{"compound": "W2MoTe6", "system": "2D form", "method": "HSEsol", "ionization potential [eV]": 5.15}
{"compound": "SrPbPCl", "system": "2D form", "method": "PBE+D3", "remark": "doubtful", "ionization potential [eV]": 5.91}
{"compound": "WMoS4", "system": "2D form", "method": "PBEsol", "ionization potential [eV]": 5.70}
{"compound": "Bi2Sc2Se3TeS2", "system": "sheet", "method": "PBE", "remark": "doubtful", "ionization potential [eV]": 5.86}
{"compound": "GeSnSe4", "system": "2D form, in-plane strain: +2.4%, biaxial", "method": "LDA", "ionization potential [eV]": 6.12}
{"compound": "GeS (germanium(II) sulfide)", "system": "2D form", "method": "PBE", "ionization potential [eV]": 5.13}
{"compound": "SnI2 (stannous iodide)", "system": "2D form", "method": "LDA", "ionization potential [eV]": 6.26}
{"compound": "Bi2Te3", "system": "sheet, +1% uniaxial strain along a shortest lattice vector", "method": "HSE06@PBE", "ionization potential [eV]": 5.61}
{"compound": "InI (indium monoiodide)", "system": "2D form", "method": "r2SCAN", "ionization potential [eV]": 5.13}
{"compound": "GeSnS2Se2", "system": "2D form", "method": "PBEsol", "ionization potential [eV]": 5.89}
{"compound": "Pb2SSe", "system": "sheet, +1% uniaxial strain in its plane, at right angles to a shortest lattice vector", "method": "PBE", "remark": "doubtful", "ionization potential [eV]": 4.42}
{"compound": "Mo2SSe3", "system": "2D form, uniaxial strain εxx = -3%, x ∥ shortest lattice vector", "method": "LAK", "remark": "doubtful", "ionization potential [eV]": 5.36}
{"compound": "SnO2 (tin(IV) oxide)", "system": "2D form", "method": "PBEsol", "ionization potential [eV]": 8.40}
{"compound": "WTe2", "system": "sheet", "method": "PBE", "ionization potential [eV]": 4.69}
{"compound": "PbFI", "system": "2D form, in-plane strain: -1.5%, biaxial", "method": "PBEsol", "ionization potential [eV]": 6.43}
{"compound": "ScAlO3 (scandium orthoaluminate)", "system": "2D form", "method": "PBEsol+SOC", "remark": "doubtful", "ionization potential [eV]": 7.97}
{"compound": "ZrSnS4", "system": "2D form, at the lattice parameters of TiSnS4", "method": "RPBE", "ionization potential [eV]": 6.25}
{"compound": "Mg2SiSe6S", "system": "sheet, -0.75% biaxial strain in its plane", "method": "HSE06", "remark": "doubtful: the cells may differ in a second way, such as a distortion that only some of them made, so their differences needn't come from the stated change", "ionization potential [eV]": 6.54}
{"compound": "TiSSe", "system": "2D form, at the lattice parameters of HfSSe", "method": "HSE06", "remark": "doubtful", "ionization potential [eV]": 6.08}
{"compound": "WSTe", "system": "2D form", "method": "WC", "remark": "doubtful", "ionization potential [eV]": 4.40}
{"compound": "As2Te3", "system": "sheet, -0.8% biaxial strain in its plane", "method": "PBE0@PBE", "ionization potential [eV]": 5.14}
{"compound": "SnSSe", "system": "2D form", "method": "RPBE", "remark": "doubtful", "ionization potential [eV]": 6.50}
{"compound": "InSbSe3", "system": "2D form", "method": "HSE06", "remark": "doubtful", "ionization potential [eV]": 5.56}
{"compound": "PtSSe", "system": "sheet", "method": "PBEsol", "remark": "doubtful", "ionization potential [eV]": 6.33}
{"compound": "Sn4S3Se", "system": "2D form, in-plane strain: +0.75%, biaxial", "method": "RPBE", "remark": "doubtful", "ionization potential [eV]": 4.07}
{"compound": "CdGeCl6", "system": "2D form", "method": "r2SCAN+rVV10", "ionization potential [eV]": 8.06}
{"compound": "Bi4S3Te3", "system": "2D form", "method": "HSE06", "remark": "doubtful", "ionization potential [eV]": 5.70}
{"compound": "GeSn3O4", "system": "2D form", "method": "HSE06", "remark": "doubtful", "ionization potential [eV]": 5.88}
{"compound": "CrSBr", "system": "sheet", "method": "PBEsol", "ionization potential [eV]": 5.71}
{"compound": "BiSbSeTe2", "system": "2D form, in-plane strain: +1%, biaxial", "method": "PBE", "remark": "doubtful", "ionization potential [eV]": 5.34}
{"compound": "GeSSe", "system": "2D form, at the lattice parameters of SnSSe", "method": "r2SCAN", "remark": "doubtful", "ionization potential [eV]": 6.64}
{"compound": "W3MoSe8", "system": "sheet", "method": "HSE06@PBE", "ionization potential [eV]": 5.27}